Simulation summary

## MgSc2VO6 in P1, No. 1
r2SCAN+U results
mean Bader charge (Mg): 1.76 e
mean Bader charge (Sc): 2.10 e
mean Bader charge (V): 2.21 e
mean Bader charge (O): -1.36 e

## Sr2Ga3Ge4 in Cmce, No. 64
DFT-r2SCAN results
mean Bader charge (Sr): 1.34 e
mean Bader charge (Ga): 0.07 e
mean Bader charge (Ge): -0.72 e

## Ac6CdSi2S14 in P3, No. 143
r2SCAN+rVV10 results
mean Bader charge (Cd): 0.92 e
mean Bader charge (Ac): 2.11 e
mean Bader charge (Si): 2.71 e
mean Bader charge (S): -1.35 e

## InNb6S8 in P-3
DFT-r2SCAN results
mean Bader charge (In): 0.63 e
mean Bader charge (Nb): 1.38 e
mean Bader charge (S): -1.11 e

## C32H22CuN8O4S4 in P1, No. 1
r2SCAN+rVV10 results
mean Bader charge (Cu): 0.69 e
mean Bader charge (C): 0.20 e
mean Bader charge (O): -0.50 e
mean Bader charge (N): -0.89 e
mean Bader charge (H): 0.12 e
mean Bader charge (S): -0.15 e

## Ti2VRh5 in Pbam
DFT-r2SCAN results
mean Bader charge (Ti): 1.54 e
mean Bader charge (V): 1.23 e
mean Bader charge (Rh): -0.86 e

## Sr2Cu6Sb5 in I4/mmm, No. 139
DFT-r2SCAN results
mean Bader charge (Sr): 1.42 e
mean Bader charge (Cu): -0.01 e
mean Bader charge (Sb): -0.56 e

## CuGaF6 in R-3
DFT-r2SCAN results
mean Bader charge (Cu): 1.82 e
mean Bader charge (Ga): 2.23 e
mean Bader charge (F): -0.68 e

## La6MgCo3 in Cmc21, No. 36
DFT-r2SCAN results
mean Bader charge (La): 0.81 e
mean Bader charge (Mg): 0.29 e
mean Bader charge (Co): -1.72 e

## Sc4Co7Si6 in Im-3m, No. 229
DFT-r2SCAN results
mean Bader charge (Sc): 1.59 e
mean Bader charge (Co): -0.61 e
mean Bader charge (Si): -0.35 e

## InSn2Bi in Pmmn
r2SCAN+rVV10 results
mean Bader charge (In): 0.21 e
mean Bader charge (Sn): -0.01 e
mean Bader charge (Bi): -0.19 e

## C8H6O4 in P21/c
r2SCAN+rVV10 results
mean Bader charge (C): 0.49 e
mean Bader charge (H): 0.10 e
mean Bader charge (O): -1.12 e

## Sr2NiIrGa4 in Amm2
DFT-r2SCAN results
mean Bader charge (Sr): 1.35 e
mean Bader charge (Ni): -0.77 e
mean Bader charge (Ir): -1.53 e
mean Bader charge (Ga): -0.10 e

## C13H12Cl2O6Zn in P-1, No. 2
r2SCAN+rVV10 results
mean Bader charge (Zn): 1.36 e
mean Bader charge (H): 0.10 e
mean Bader charge (C): 0.41 e
mean Bader charge (O): -1.22 e
mean Bader charge (Cl): -0.25 e

## Ca3MgIn in Cmcm
DFT-r2SCAN results
mean Bader charge (Ca): 1.18 e
mean Bader charge (Mg): -1.13 e
mean Bader charge (In): -2.43 e

## LiMg2OsH7 in P63/mmc, No. 194
DFT-r2SCAN results
mean Bader charge (Li): 0.89 e
mean Bader charge (Mg): 1.69 e
mean Bader charge (Os): -0.46 e
mean Bader charge (H): -0.54 e